Q: What does r2SCAN meta-GGA give for the (100) surface plane of Ba4AgHgGeSb [P4/mmm]?
A: The surface energy is 0.49 J/m².

Task: estimate the DD-r²SCANH with spin-orbit coupling result for Mg2HfZrN4 [R-3m].
Answer: excess of the least direct gap over the band gap by DD-r2SCANH 0.80 eV

Q: What does r2SCAN meta-GGA give for KSn2Ge3 [C2/m]?
A: The energy of formation is -0.05 eV per atom.

Task: estimate the r²SCAN+rVV10 result for Cd5Al4S11 [C2].
Answer: energy above competing phases 20 meV/atom

Q: What does r2SCAN meta-GGA give for Tl2WO4 [C2]?
A: The density is 7.90 g/cm³, the energy above competing phases is -36 meV/atom and the cohesive energy is 5.12 eV/atom.
In the lab, Tl2WO4 (hexagonal) shows a density of 7.854 g/cm³.

Task: estimate the r2SCAN meta-GGA result for the (10-10) surface plane of Ag3F2 [P63/mmc].
Answer: adsorption energy of whole H2 in r2SCAN -0.12 eV

Q: What does r2SCAN meta-GGA give for the (110) surface plane of ScHf5Pd16Si7 [P4/mmm]?
A: The surface energy is 1.86 J/m².

Q: What does HSE06 hybrid DFT give for BaBiO3 [P-1]?
A: The calculated least direct gap is 1.67 eV.

Q: What does r2SCAN meta-GGA give for Mn2C [P-31m]?
A: The volume is 10.4 Å³ per atom.

Task: estimate the r2SCAN meta-GGA result for the (010) surface plane of AuVO4 [C2/c].
Answer: ionization potential 7.42 eV

Task: estimate the r²SCAN+rVV10 result for Ra5Hg3Sb [Cmmm].
Answer: shear modulus 13 GPa and Young's modulus 32 GPa

Task: estimate the r2SCAN meta-GGA result for PtCu2Zn [P4/mmm].
Answer: shear modulus 73 GPa and Young's modulus 192 GPa

Q: What does r2SCAN meta-GGA give for YThBeAl2Si3 [P3m1]?
A: The shear modulus is 63 GPa and the Young's modulus is 154 GPa.

Q: What does r2SCAN meta-GGA give for the (0001) surface of Os2Ir3Pd2 [R-3m]?
A: The surface energy is 1.52 J/m².

Task: estimate the HSE06 hybrid DFT result for Zr4O4Se3S [R3].
Answer: calculated least direct gap 3.68 eV and calculated band gap with spin-orbit coupling 2.93 eV

Q: What does r2SCAN meta-GGA give for the (111) surface plane of TaPtAl [F-43m] (remark: may be polar)?
A: The surface energy is 2.17 J/m².

Q: What does a learned potential, on a structure that the potential relaxed and DFT didn't give for Nb11VSi11B [Pm]?
A: The volume by a learned potential, on a structure that it relaxed and DFT didn't is 14.73 Å³ per atom, the formation energy by a learned potential, on a structure that it relaxed and DFT didn't is -0.557 eV per atom and the energy above rivals by a learned potential, on a structure that it relaxed and DFT didn't is 105 meV per atom.

Q: What does r2SCAN meta-GGA give for the (012) surface plane of LiBa3Cu2Se3F3 [Pmmn]?
A: The ionization potential is 3.27 eV.

Q: What does HSE06 hybrid DFT give for KLi5Nb6O12 [P63/mmc]?
A: The calculated band gap is 2.37 eV.

Task: estimate the HSE06 hybrid DFT result for PtTi2O6 [P42/mnm].
Answer: calculated least direct gap 2.52 eV

Q: What does r2SCAN meta-GGA give for SrNb6O16 [Amm2]?
A: The volume is 12.9 Å³ per atom.

Task: estimate the the RPA on parting layers (on PBEsol's orbitals, with r²SCAN+D4's spacing and relaxation) result for LiH2AsO4 [C2/m].
Answer: exfoliation energy by the RPA 44.4 meV/Å²

Task: estimate the HSE06 hybrid DFT result for B1 MnO.
Answer: calculated band gap 2.97 eV
When it is measured, the band gap is 3.6 eV (298 K).

Q: What does an optimally tuned hybrid (PBE-based) give for Zn2TaN3 [Cmc21]?
A: The tuned share of exact exchange at short range is 19.0 % and the spread of the Wannier function that it's tuned on is 1.80 Å².